clean Ru(0001) surface, reaction [C4H7O2]* + Ru(tmm)(CO)3 → [C4H7O2]Ru(tmm)(CO)2* + CO (Ru(tmm)(CO)3 = tricarbonyl(trimethylenemethane)ruthenium) at a full inhibitor layer of butanoic acid (bound by nPrCOOH → C4H7O2* + ½ H2; 6.3 per nm²), less one molecule per cell,, 1.57 nm² cell, gas at 10 Pa
functional: transition-state theory on r2SCAN+rVV10
remark: not checked against measurements; from a constrained structure, not a true saddle; with estimated vibrations
log10 A (s⁻¹), reaction from the adsorbed state, 250 °C: 12.5
log10(k/s⁻¹) from the adsorbed state at 250 °C: -38.3

F-terminated amorphous HfO₂ (6.7 F nm⁻²), tricarbonyl(trimethylenemethane)ruthenium adsorbed on a full inhibitor layer of aniline (bound by aniline → aniline*; 3.3 per nm²), less one molecule per cell,, 1.19 nm² cell, gas at 10 Pa
functional: transition-state theory on ωB97M-V//r2SCAN+rVV10
remark: not checked against measurements; one patch of a glass that a learned potential made; the slab has a lower form; with estimated vibrations
base-10 logarithm of the equilibrium fractional coverage of the intact adsorbate at 250 °C, without reactions: -7.2

clean W(110) surface, HfCl4 adsorbed on a full inhibitor layer of 1,2-ethanedithiol (bound by ethanedithiol → C2H5S2* + ½ H2; 3.4 per nm²), less one molecule per cell,, 1.48 nm² cell, gas at 10 Pa
functional: transition-state theory on r2SCAN+rVV10
remark: not checked against measurements; with estimated vibrations
base-10 logarithm of the equilibrium fractional coverage of the intact adsorbate at 250 °C, without reactions: 0.0

pristine (100) surface of TiN, reaction [C4H9S]* + ZrCl4 → Cl* + [C4H9S]ZrCl3 at a full inhibitor layer of butanethiol (bound by BuSH → C4H9S* + ½ H2; 5.6 per nm²), 1.78 nm² cell, gas at 10 Pa
functional: transition-state theory on optB88-vdW//r2SCAN+rVV10
remark: not checked against measurements; in the adsorbed product the ligand only bridges to the surface; other bonds change too; the reference layer relaxed to a lower form; with estimated vibrations
base-10 logarithm of the product desorption rate constant in s⁻¹ at 250 °C: 10.4

amorphous SiO2 with 4.1 OH per nm², reaction O-H* + Al(iBu)3 → O-Al(iBu)2* + isobutane (Al(iBu)3 = triisobutylaluminium) at a full inhibitor layer of (dimethylamino)trimethylsilane (bound by SiMe3(NMe2) + H* → SiC3H9* + C2H7N; 2.8 per nm²), 1.45 nm² cell, gas at 10 Pa
functional: transition-state theory on rev-vdW-DF2//r2SCAN+rVV10
remark: not checked against measurements; one patch of a glass that a learned potential made; the slab has a lower form; with estimated vibrations
Arrhenius activation energy E_a with the adsorbed state as initial state, T = 250 °C: 1.78 eV
log10(k/s⁻¹) from the adsorbed state at 250 °C: -5.5
base-10 logarithm of the reverse rate coefficient in s⁻¹ at 250 °C: -15.0
Arrhenius activation energy for product desorption into the gas phase at 250 °C: 0.30 eV
base-10 logarithm of the product desorption rate constant in s⁻¹ at 250 °C: 12.3
decadic logarithm of the reaction probability per incident molecule at 250 °C: -19.7

bare Cu(111), reaction Ru(EtCp)(dmpd) → Ru(dmpd)* + EtCp* (Ru(EtCp)(dmpd) = (2,4-dimethylpentadienyl)(ethylcyclopentadienyl)ruthenium) at a full inhibitor layer of butanethiol (bound by BuSH → C4H9S* + ½ H2; 6.1 per nm²), 1.48 nm² cell, gas at 10 Pa
functional: transition-state theory on rev-vdW-DF2//r2SCAN+rVV10
remark: not checked against measurements; a surface atom is drawn up, over an unknown barrier; from a constrained structure, not a true saddle; its electronic state is in doubt; the final products' energy is unknown; with estimated vibrations
log10 of net reaction events per site per second at 150 °C, disregarding competing reactions: -46.3
log10 of net reaction events per site per second at 250 °C, disregarding competing reactions: -37.7
log10 of net reaction events per site per second at 350 °C, disregarding competing reactions: -31.8

clean Ir(111) surface, reaction Hf(NMe2)4 → C8H23HfN4* + H* (by C-H scission; Hf(NMe2)4 = tetrakis(dimethylamido)hafnium), 1.02 nm² cell, gas at 10 Pa
functional: transition-state theory on r2SCAN+rVV10
remark: this method missed its lab check on sticking probabilities; assumes that the H is carried off; crowded by its periodic images
log10 of net reaction events per site per second at 150 °C, disregarding competing reactions: 4.1
log10 of net reaction events per site per second at 250 °C, disregarding competing reactions: 4.1
log10 of net reaction events per site per second at 350 °C, disregarding competing reactions: 4.0
log10 of net reaction events per site per second at 450 °C, disregarding competing reactions: 4.0

clean Mo(110) surface, reaction Mo(CO)6 → Mo(CO)5* + CO* at a full inhibitor layer of trimethylamine (bound by NMe3 → C3H8N* + ½ H2; 3.3 per nm²), 1.54 nm² cell, gas at 10 Pa
functional: transition-state theory on r2SCAN+rVV10
remark: not checked against measurements; from a constrained structure, not a true saddle; the rate leaves out the wait in a deeper state, so may be far too fast; the top may be a constrained point on the way into the layer; the top may be too high; with estimated vibrations
log10 of net reaction events per site per second at 150 °C, disregarding competing reactions: 4.0
log10 of net reaction events per site per second at 250 °C, disregarding competing reactions: 3.0
log10 of net reaction events per site per second at 350 °C, disregarding competing reactions: 2.0

bare tetragonal W₂N(001), β-Mo₂N-type, reaction MoO2Cl2 → MoO2Cl* + Cl* at a full inhibitor layer of (dimethylamino)trimethylsilane (bound by SiMe3(NMe2) → SiC5H14N* + ½ H2; 2.0 per nm²), less one molecule per cell,, 1.46 nm² cell, gas at 10 Pa
functional: transition-state theory on rev-vdW-DF2//r2SCAN+rVV10
remark: not checked against measurements; its electronic state is in doubt; the product can fall back, so it assumes a further step that takes 1 s; the slab has a lower form; with estimated vibrations
log10 of net reaction events per site per second at 250 °C, disregarding competing reactions: 1.8
log10 of net reaction events per site per second at 400 °C, disregarding competing reactions: 1.6
log10 of net reaction events per site per second at 550 °C, disregarding competing reactions: 1.5

amorphous Si₃N₄ surface with 4.3 NH₂ nm⁻² and 4.3 NH nm⁻², reaction CCTBA → Co2(CO)5(C6H10)* + CO (CCTBA = dicobalt hexacarbonyl tert-butylacetylene), 1.16 nm² cell, gas at 10 Pa
functional: transition-state theory on r2SCAN+rVV10
remark: this method missed its lab check on sticking probabilities; a lower, reacted state exists; its edge-sharing tetrahedra may be unusually reactive; one patch of a glass that a learned potential made; the adsorbed and transition states count from slightly different forms of the surface; the reference surface relaxed to a lower form; the slab has a lower form
log10 of net reaction events per site per second at 150 °C, disregarding competing reactions: -7.3
log10 of net reaction events per site per second at 250 °C, disregarding competing reactions: -6.0
log10 of net reaction events per site per second at 350 °C, disregarding competing reactions: -5.0
log10 of net reaction events per site per second at 450 °C, disregarding competing reactions: -4.3